With r2SCAN+U+rVV10, we obtain for CuNaRb₂Br₅ in #36 a Cu local moment of 0.47 Bohr magnetons.
Calculations on ZnNiVO4 in Imma with r2SCAN+U yield a Ni local moment of 1.66 Bohr magnetons and a V local moment of 0.85 Bohr magnetons.